{"formula": "ordered KSn2Se0.5S3.5", "sg": "P1, no. 1", "xc": "HSE06", "cell volume per atom [Å3/atom]": 30.9}
{"formula": "BiCu3S4", "sg": "P-43m, no. 215", "xc": "PET-OMat-S (machine-learned potential)", "cell volume per atom [Å3/atom]": 20.6}